Computed values

Q: What does linear response in r²SCAN give for Ti2Ga3Al [I-4m2] (spin-orbit: if heavy)?
A: The electron-phonon coupling λ is 0.181.

Q: What does linear response in r²SCAN give for Ti8C2N3 [No. 12]?
A: The electron-phonon coupling λ is 0.36.

Q: What does linear response in r²SCAN give for La2Pt4Cu3 [Cmce]?
A: The electron-phonon coupling λ is 0.33.

Q: What does linear response in r²SCAN give for Y8P4S3 [No. 12]?
A: The electron-phonon coupling λ is 0.33.

Q: What does linear response in r²SCAN give for Li4SrAl [P6/mmm]?
A: The electron-phonon coupling λ is 0.42.

Q: What does linear response in r²SCAN give for Ti2AlB2 [No. 187] (spin-orbit: if heavy)?
A: The electron-phonon coupling λ is 0.19.

Q: What does linear response in r²SCAN give for Y4ZrN5 [No. 87]?
A: The electron-phonon coupling λ is 0.35.

Q: What does linear response in r²SCAN give for Er3Ni2Ga4 [No. 174]?
A: The electron-phonon coupling λ is 0.40.

Task: estimate the linear response in r²SCAN result for DyPt2Si [No. 62].
Answer: electron-phonon coupling λ 0.49

Task: estimate the linear response in r²SCAN result for Ni2CuSi4 [R-3m].
Answer: electron-phonon coupling λ 0.33

Q: What does linear response in r²SCAN give for Ti2SiN [P63/mmc]?
A: The electron-phonon coupling λ is 0.28.

Q: What does linear response in r²SCAN give for V2C [No. 164]?
A: The electron-phonon coupling λ is 0.18.

Q: What does linear response in r²SCAN give for Y6Ag2In [Immm]?
A: The electron-phonon coupling λ is 0.51.

Q: What does linear response in PBEsol give for Ta2Te [No. 129]?
A: The electron-phonon coupling λ is 0.90.

Task: estimate the linear response in r²SCAN result for Li2Ni7Ga3 [Fmmm].
Answer: electron-phonon coupling λ 0.16